* PtCo3SiS2 [R-3m]: PBE net moment 0.36 μB per atom
* B2 CoFe [Pm-3m]: r2SCAN+rVV10 net moment 2.41 μB per atom [experimental value: saturation moment per atom 2.35 μB (CuZn type, 0 K, ordered state)]
* Sr2Gd2Pd5P5 [Cmcm]: PBE+U net moment 0.00 μB per atom
* cementite (Fe3C) [Pnma], +2% uniaxial deformation along [001]: PBE net moment 1.43 μB per atom [experimental value: unstrained Fe3C (cementite, Pnma): saturation moment per atom 1.2 μB (291 K, average per Fe atom at 18 C)]
* In6CrSn2O9 [Fm-3m]: PBE+U net moment 0.22 μB per atom
* SbVSe4 [P-6m2]: SCAN net moment 0.17 μB per atom
* Mn2BO3F [Pnma]: r2SCAN net moment 0.00 μB per atom
* InCo3BiS2 [R-3m], (0001) biaxial strain, ε = +1.5%: PBE net moment 0.13 μB per atom
* NiAg [R-3m]: PBEsol net moment 0.10 μB per atom
* VBi2FeO6 [C2/c]: r2SCAN net moment 0.51 μB per atom
* PtFe [Pm-3m]: WC (remark: not the ground state) net moment 1.70 μB per atom [experimental value: PtFe (L1_0, P4/mmm): saturation moment per atom 1.7 μB (approximate value, magnetometry)]
* Fe2Co2PtNi [Amm2]: revPBE net moment 1.63 μB per atom
* Sr2HfMnO6 [P4/mmm], +1.2% biaxial strain in the (001) plane: PBEsol (remark: not the ground state) net moment 0.30 μB per atom
* CaMn2SnO6 [Amm2]: r2SCAN net moment 0.71 μB per atom
* magnetite (Fe3O4) [Fd-3m], +2% uniaxial strain along [001], other dimensions held: PBEsol net moment 0.57 μB per atom [experimental value: unstrained Fe3O4 (Fd-3m): saturation moment per atom 0.586 μB (approximate)]
* In2MnSnTe4 [I-42m]: LAK net moment 0.00 μB per atom
* FePt2Pd [P4/mmm]: r2SCAN (remark: not the ground state) net moment 1.18 μB per atom
* CoCuAl [Imma]: WC net moment 0.29 μB per atom
* Rb2KVF7 [P4/mbm]: PBE+U net moment 0.09 μB per atom
* NbV2MoS6 [R3], under biaxial strain of +1.5% in the (0001) plane, other dimensions fixed: PBE (remark: doubtful) net moment 0.09 μB per atom
* PtPdCo2 [C2/m]: LDA net moment 1.05 μB per atom
* MnPTe3, freestanding sheet, isotropic in-plane strain of +3%: HSE06 net moment 0.20 μB per atom
* PdCrO2 [C2/m], +3% uniaxial deformation along [010]: r2SCAN net moment 0.00 μB per atom
* Mn3PdN [P-4m2]: PBEsol net moment 0.00 μB per atom
* SrCaVO4 [I4mm], sheared by +6.75% between the [001] and [110] axes: LDA net moment 0.11 μB per atom
* HFeS2 [Pnnm]: LDA net moment 0.14 μB per atom
* Fe2PtNi [Pmmm], under biaxial strain of +1.6% in the (010) plane, other dimensions fixed: LDA net moment 1.57 μB per atom
* PdNi9Al2 [P4/mmm]: PBE net moment 0.23 μB per atom
* Mn2Ta2O7 [Fd-3m], (001) biaxial strain, ε = +1.6%: PBEsol+U (remark: not the ground state) net moment 0.91 μB per atom
* Fe3Co4Pt [Cmmm], -1.2% uniaxial strain along [001]: AM05 net moment 1.88 μB per atom
* VOCl, freestanding sheet: optB86b-vdW net moment 0.67 μB per atom
* Sr5Fe2BiO10 [I4/mmm]: r2SCAN net moment 0.50 μB per atom